## Fe5Ga [C2/m], (100) surface, 10.3 Å film
DFT (PBEsol) results
E$_{vac}$ − E$_{F}$: 4.22 eV

## La3Al2Sn2 [Immm], (100) surface, 8.8 Å film
HSEsol results
E$_{vac}$ − E$_{F}$: 3.60 eV

## NiTiSc [Pnma, No. 62], (001)-oriented surface, slab thickness = 11.0 Å
DFT (r2SCAN) results
E$_{vac}$ − E$_{F}$: 2.92 eV

## MoGeSi [P4/nmm, No. 129], (100)-oriented surface, slab thickness = 5.1 Å
hybrid DFT (HSE06) results
E$_{vac}$ − E$_{F}$: 4.49 eV

## TiCoAs [Pnma], (010) surface, 3.7 Å film
r2SCAN+rVV10 results
E$_{vac}$ − E$_{F}$: 4.47 eV

## GaInAuCa [C2/m, No. 12], (100)-oriented surface, slab thickness = 10.4 Å
hybrid DFT (HSE06) results
E$_{vac}$ − E$_{F}$: 3.17 eV

## Co$_{5}$Ir$_{4}$, (110) film, slab thickness ca. 11 Å, Miller indices {100} referred to the underlying cubic lattice
DFT (r2SCAN) results
remark: doubtful
E$_{vac}$ − E$_{F}$: 4.82 eV

## Au$_{3}$SbBi$_{2}$, (100) film, t$_{film}$ ≈ 14 Å, surface ∥ parent {11-20}_hex
v2-sregTM results
E$_{vac}$ − E$_{F}$: 4.23 eV

## HfIrSn [F-43m], (110) surface, 6.7 Å film
mBEEF results
E$_{vac}$ − E$_{F}$: 4.29 eV

## Pd$_{6}$La$_{2}$B [P$\bar{3}$m1, No. 164], (0001)-oriented surface, slab thickness = 21.2 Å
hybrid DFT (HSE06) results
E$_{vac}$ − E$_{F}$: 3.84 eV

## AlCuLu [P$\bar{6}$2m, No. 189], (10$\bar{1}$0)-oriented surface, slab thickness = 6.0 Å
DFT (r2SCAN) results
E$_{vac}$ − E$_{F}$: 3.39 eV

## AlCuRh$_{2}$ [Fm$\bar{3}$m, No. 225], (110)-oriented surface, slab thickness = 8.3 Å
rev-vdW-DF2 results
E$_{vac}$ − E$_{F}$: 5.16 eV

## Sn$_{2}$HfSc$_{3}$C$_{2}$ [P3m1, No. 156], (11$\bar{2}$0)-oriented surface, slab thickness = 5.0 Å
optB88-vdW results
E$_{vac}$ − E$_{F}$: 3.13 eV

## TiTa2Ru4Al, (110) film, about 9 Å thick, with Ga for the outermost Al
hybrid DFT (HSE06) results
E$_{vac}$ − E$_{F}$: 4.62 eV

## GaNi$_{3}$Mn, (110) film, film thickness ~8 Å, plane indexed on the ordered lattice
hybrid DFT (HSE06) results
remark: doubtful
E$_{vac}$ − E$_{F}$: 4.33 eV

## AlTi$_{4}$GeN$_{2}$ [P$\bar{6}$m2, No. 187], (11$\bar{2}$0)-oriented surface, slab thickness = 6.0 Å
DFT (r2SCAN) results
E$_{vac}$ − E$_{F}$: 3.56 eV